Simulation summary

Formula & Space group & Case & Functional & Remark & Result \\
\hline
amorphous phase of MgSiO$_3$ & - & reaction Si-O + NH3 → Si-NH2 + H-O of one molecule with one Si-O bond, before reaction, molecule next to a 1.63 Å scissile bond chosen as representative, where the attacked silicon has 4 O ligands and the leaving oxygen binds 2 Si at 125° to the bond & r2SCAN+rVV10 & a learned potential made the glass; other bonds change too & distance from the attacked Si to the leaving O 1.63 Å; distance from the attacked Si to the molecule's N 4.17 Å; distance from the molecule's N to the transferred H 1.02 Å; distance from the leaving O to the transferred H 3.16 Å \\
InGaZnO$_4$ (amorphous) & - & Ga atom (bonded to 4 O; 3.46 Å from the defect) at an O vacancy (charge +2; the missing O was bonded to 1 Ga and 2 Zn; nearest metals Zn at 2.2 Å, Ga at 2.5 Å, Zn at 2.8 Å, Ga at 3.1 Å and Ga at 3.5 Å) & DFT (r2SCAN) & not checked against measurements; a learned potential made the glass; without the cell's charged background, about 0.2 eV higher per unit of positive charge; with the core hole its sign may differ & initial-state Ga 1s binding-energy shift (relative to its element's mean in the defect-free film) -0.09 eV; initial-state Ga 1s binding-energy shift (relative to the same atom without the defect) 0.11 eV \\
NiAl & Pm$\bar{3}$m & H atoms dispersed at random in the lattice interstices, 11.8 defects per 100 lattice sites & DFT (PBEsol) & - & root-mean-square displacement of the atoms from their lattice sites 0.08 Å; largest principal strain against the perfect crystal at equal volume (in any cell, uncertain by up to 2 points) 0.5 %; mean number of Ni neighbors of an interstitial 2; mean number of Al neighbors of an interstitial 0.1 \\
Hf$_{0.5}$Zr$_{0.5}$O$_2$:Y (Pca2₁, 6.25% cation-site substitution, 1.56% of O sites vacant for charge balance) & - & (111) layer strained biaxially by +2%, random alloy modelled by a single Hf$_{15}$Zr$_{15}$Y$_2$O$_{63}$ SQS, no domain walls, long axis as 1 and polarization direction as 3, fluorite taken as the nonpolar reference & DFT (PBEsol) & not checked against measurements & piezoelectric constant d33,f of a clamped film (along its normal) 0.64 pm/V \\
amorphous In-Ga-Zn oxide (In:Ga:Zn = 1:1:2) & - & Zn atom (bonded to 4 O; 3.09 Å from the defect) at interstitial H (charge +1; as a hydroxyl; nearest metals Zn at 2.3 Å, Ga at 2.4 Å, Ga at 2.7 Å, Zn at 2.9 Å and Zn at 3.1 Å) & HSE06 on r2SCAN geometries & such values missed their lab check; a learned potential made the glass; includes a lasting rearrangement of the glass & quadrupole coupling C_Q of ⁶⁷Zn 20.4 MHz \\
Co(0001) with 4.8 F per nm² on its terrace & - & etch step *CoF + *F → CoF2(g) (the Co is an adatom, and takes F from the terrace), 0.84 nm² cell & r2SCAN+rVV10 & not checked against measurements; the open-shell product is less sure & desorption energy of the gaseous product 2.66 eV \\
aqueous cleavage of the Zn-O bond of Zn(OH)(H2O)2-OGa(OH)2(H2O) (a cluster model of an oxide of In, Ga, Zn or Sn, such as IGZO or ITO) by oxalic acid & - & 3 additional explicit water molecules, 1 M etchant, pathway in which the metal first binds the incoming group & PBE0-D3(BJ)/SMD//B3LYP-D4 & this method missed its lab check; includes the metal's uptake of water; the metal may hold too few waters; forms with a further bridge, which can be much lower, were left out & Gibbs energy of the fourth transition state relative to the separated reactants (Zn-O breaks, 25 °C) -45.7 kJ/mol; Gibbs energy of the product complex relative to the separated reactants (25 °C) -73.3 kJ/mol \\
AlAs & - & interstitial Si atom & hybrid DFT (HSE06) & a lower state may be missing; a charge may not be stable; the guest may have taken a host atom's site; a further charge may be stable; this method missed its lab check & highest stable charge 4 e; lowest stable charge -2 e \\
gaseous Co(C2H4)2⁻ & - & triplet, anion of: bis(ethylene)cobalt & ωB97X-D3(BJ) & - & Hirshfeld charge on the Co atom 0.06 e; Hirshfeld charge on each ethylene ligand -0.53 e; Hirshfeld spin population on the Co atom 1.89; Hirshfeld spin population on each ethylene ligand 0.06 \\
gas-phase DI channel e⁻ + IrCl3Br → 2e⁻ + IrCl3⁺ + Br & - & - & PBE0-D3(BJ)//ωB97X-D3(BJ) & not checked against measurements; includes a large, rough spin-orbit shift; a ground state's spin is unsure & thermochemical threshold energy at 0 K 11.27 eV \\
the gas-phase dissociative ionization e⁻ + Ni(C2H4)(CO)2 → Ni(C2H4)(CO) + CO⁺ + 2 e⁻ & - & - & ωB97M-V//ωB97X-D3(BJ) & not checked against measurements & thermochemical threshold energy at 0 K 15.70 eV \\
Si & - & defect pair of a substitutional As atom and a substitutional In atom, charge 0, atom: Si with 3 Si at 2.34 to 2.37 Å and 1 As at 2.39 Å, 2.4 Å from the defect & r2SCAN ΔSCF & such values missed their lab check; one k-point can split like atoms by about 0.3 eV; the frozen core may make Si's shifts 10 to 20% too large & core-level Si 2p binding-energy shift (relative to the perfect crystal) 0.45 eV; initial-state part of the Si 2p shift (relative to the perfect crystal) 0.48 eV; final-state (screening) part of the Si 2p shift (relative to the perfect crystal) -0.03 eV \\
P21/c Hf$_{0.5}$Zr$_{0.5}$O$_2$ with 6.25% of the cations replaced by La, charge-balanced by O vacancies at 1.56% site concentration & - & +1% biaxial strain relative to the polar phase's (001) plane, lowest-energy orientation for this phase, one Hf$_{15}$Zr$_{15}$La$_2$O$_{63}$ SQS cell & DFT-LDA & not checked against measurements & energy relative to the polar Pca21 film -18.4 meV per formula unit \\
amorphous Al2O3 with 7.2 F per nm² & - & surface Al atom (bonded to 3 O and F, and to F of the adsorbate; 3.0 Å below the adsorbate-free surface's top heavy atom) beside reacted HF (split into F (on Al) and H (on O)), coverage 0.90 per nm² & HSE06 ΔSCF on r2SCAN+rVV10 geometries & its lab check passed, but had no case like this; one small patch, and a learned potential made the glass; the surface is metastable, as it has a lower form; other products may be lower & core-level Al 2p3/2 binding-energy shift (relative to the substrate's own line) 0.36 eV \\
OH-terminated α-cristobalite SiO$_2$(101) bearing 4.9 single Si–OH groups per square nanometer & - & C atom (in C3H9O3Si; bonded to 3 H and O; one of 3 alike) of the adsorbed product of the step O-H* + SiPh(OMe)3 → O-Si(OMe)3* + C6H6, adsorbate coverage of 0.61 per nm² & PBEsol ΔSCF on r2SCAN+rVV10 geometries & its lab check passed, but had no case like this; the product may have lower forms & core-level C 1s binding energy (from the vacuum level of the adsorbate-free surface, calibrated to one measured line) 292.32 eV \\
Ga$_2$O$_3$ (amorphous) & - & Ga atom (neighbours O at 1.76, 1.85 and 1.90 Å; H at 1.56 Å; nearest metal Ga at 3.10 Å; 1.56 Å from the defect) at an O vacancy holding two H (charge +2; as one H on metal and a hydroxyl; the missing O was bonded to 4 Ga; nearest metals Ga at 1.8 Å, Ga at 2.1 Å, Ga at 2.2 Å, Ga at 2.4 Å and Ga at 3.3 Å) & r2SCAN ΔSCF & not checked against measurements; a learned potential made the glass; without the cell's charged background, about 0.2 eV higher per unit of positive charge & core-level Ga 2p binding-energy shift (relative to its element's mean in the defect-free film) -0.01 eV \\
F–Tl pair (neutral atoms, isolated) & - & CM-frame energies, classical scattering off the repulsive wall of the lowest electronic state found & scalar-relativistic ωB97M-V & not checked against measurements & momentum-transfer cross section (at 100 eV) 3.47 Å²; momentum-transfer cross section (at 300 eV) 2.10 Å²; momentum-transfer cross section (at 1000 eV) 1.08 Å²; momentum-transfer cross section (at 3000 eV) 0.528 Å² \\
wurtzite ZnO & P63mc & vacancy of O, net spin 1 μB at charge +1 and 0 μB at charge 0 & HISS & one charge is never the lowest (negative U); such values missed their lab check & emission width at 0 K (hole capture at charge 0) 0.43 eV \\
4H-SiC (P63mc) with Bi on 2.08% of the Si sites (1.0×10²¹ cm⁻³) & - & periodic array of neutral dopants, site beside 4 C (quasi-cubic), at the undoped r2SCAN lattice, site symmetry 3m, no spin-orbit coupling & LAK on r2SCAN geometries & not checked against measurements; another form is close in energy, and other methods may prefer it & calculated change in the band gap on doping (between the host-like band edges) -0.086 eV \\
CH$_3$F/m-HfO$_2$($\bar{1}$11) adsorption system, fluorinated surface with 18.3 fluorine atoms/nm² & - & intact molecule, surface coverage 0.76 nm^-2 & ωB97M-V//r2SCAN+rVV10 & not checked against measurements; the surface is metastable, as it has a lower form; a bond of the surface opens & adsorption energy (negative if bound) -0.71 eV \\
hydrogen interstitial (H_i) in a-In-Ga-Zn-O with In:Ga:Zn = 1:2:1 & - & 171-atom supercell, sample 3 & HISS & a learned potential made the glass; not checked against measurements & transition level below conduction band (+1/-1, between each charge's most stable site, counting only the hydride at -1) -0.34 eV; transition level below conduction band (+1/-1, between each charge's most stable site) -0.28 eV \\
TiO$_2$ in its rutile form & - & (111) film strained 25% of the way to the lattice of SnO2, space group C2, the ideal rutile cell's axes a ≤ b & r2SCAN+rVV10 & this method missed its lab check; its symmetry isn't settled; r2SCAN+rVV10 missed a lab check of how strain shifts anatase's soft mode; undoped rutile TiO2 comes out much too soft & soft-mode frequency along a 71 cm-1; soft-mode frequency along b 71 cm-1; soft-mode frequency along c 71 cm-1; soft-mode share of the ionic permittivity along a 0.27; soft-mode share of the ionic permittivity along b 0.27; soft-mode share of the ionic permittivity along c 0.32 \\
Si$_4$O$_5$N$_2$ on (001)-oriented Si & - & Si dangling bond (backed by three Si, a model of the Pb1 centre) near the interface, 1.0 Å into the Si from interface 2, total charge 0, reaction: Si-H + H′2 → Si-H′ + HH′ & HISS + transition-state theory with a kT/h prefactor & one path at one site in one model; the same calculation in HSE06 missed its lab check & log10 of the zero-point-corrected forward rate per second (at 125 °C) -31.5; log10 of the zero-point-corrected forward rate per second (at 400 °C) -13.1; log10 of the zero-point-corrected reverse rate per second (at 125 °C) -31.5; log10 of the zero-point-corrected reverse rate per second (at 400 °C) -13.1 \\
the Si adatom on Si-terminated C54 TiSi2(111) & - & top atoms shifted to the lowest form found in the cut's own cell, with a the shortest axis and c the longest & DFT (r2SCAN) & this method missed its lab check on pure metals' adatoms; a lower path may exist; the path runs obliquely to this direction & migration barrier (along [-110]) 0.63 eV; activation energy of diffusion, formation plus migration (along [-110], stoichiometric crystal at 300 °C) 1.40 eV; migration barrier (across [-110]) 0.63 eV; activation energy of diffusion, formation plus migration (across [-110], stoichiometric crystal at 300 °C) 1.40 eV \\
HF adsorbed on the clean TiN(100) surface & - & coverage 0.86 per nm², reacted: split into F (on Ti) and H (on Ti), 1 F-H bond opened & r2SCAN+rVV10 & - & nonlocal dispersion term of the adsorption energy -0.07 eV \\
second intermediate in the aqueous cleavage of the Ge-O bond of GeCl3-OGeH3 (a cluster model of GeO2) by F⁻ & - & 3 further explicit waters, etchant at 1 mol/L, associative path; at this point: adduct & B3LYP-D4/C-PCM & - & Ge-O distance (bond to the leaving group) 1.834 Å; Ge-F distance (new bond) 1.844 Å; angle between the new bond and the bond to the leaving group 91 degrees \\
gas-phase dissociative electron attachment e⁻ + PCl2(NEt2) → PCl2 + NEt2⁻ & - & - & r2SCAN-D4//ωB97X-D3(BJ) & not checked against measurements & thermochemical threshold energy at 0 K 2.16 eV \\
amorphous In-Ga oxide (In:Ga = 1:2) & - & Ga atom (bonded to 6 O; 3.97 Å from the defect) at interstitial H (charge -1; as H on metal; nearest metals In at 1.8 Å, Ga at 2.1 Å, Ga at 3.1 Å, Ga at 3.4 Å and Ga at 3.7 Å) & HSE06 on r2SCAN geometries & such values missed their lab check; a learned potential made the glass; usually not the lowest form at this charge & quadrupole coupling C_Q of ⁷¹Ga 13.6 MHz \\
CsCl-type ScAl & - & - & DFT (PBEsol) & not checked against measurements & electron-phonon coupling constant λ 0.167; transport electron-phonon coupling constant λ_tr 0.187; logarithmic average phonon energy ω_log 18.4 meV \\
W(110), with half a layer of O in threefold hollows (2×1) versus amorphous SiO2 with 4.1 OH per nm² & - & initial uptake of (cyclopentadienyl)tris(dimethylamido)hafnium with no inhibitor, p$_{precursor}$ = 10 Pa & transition-state theory on rev-vdW-DF2//r2SCAN+rVV10 (no better than guessing on published processes) & this method missed its lab check on sticking probabilities; first steps on ideal surfaces, not a film's selectivity; one patch of a glass that a learned potential made; the limits are for a further step that takes 1 s or no time; the slab has a lower form; this approach missed its lab check on selectivity; uptake on O-covered W may be too high & lower limit of log10 of the uptake rate on O-covered W over that on SiO2 (150 °C) -2.5; lower limit of log10 of the uptake rate on O-covered W over that on SiO2 (250 °C) -6.7; lower limit of log10 of the uptake rate on O-covered W over that on SiO2 (350 °C) -7.7; upper limit of log10 of the uptake rate on O-covered W over that on SiO2 (150 °C) 0.0; upper limit of log10 of the uptake rate on O-covered W over that on SiO2 (250 °C) 0.0; upper limit of log10 of the uptake rate on O-covered W over that on SiO2 (350 °C) 0.0 \\
polar orthorhombic (Pca21) Hf0.5Zr0.5O2 with La on 12.5% of the cation sites and F on 6.25% of the anion sites & - & stress-free, one quasi-random Hf14Zr14La4O60F4 cell, lowest unconstrained path found for polarization reversal in 32 formula units & HSE06 on r2SCAN+rVV10 geometries & not checked against measurements & switching barrier 36.7 meV per formula unit \\
AlSb & F$\bar{4}$3m & (111) ISF, compressed by 3% perpendicular to the plane, with the work term for that constant stress included & HSE06 on r2SCAN geometries & not checked against measurements & fault energy 39.4 mJ/m² \\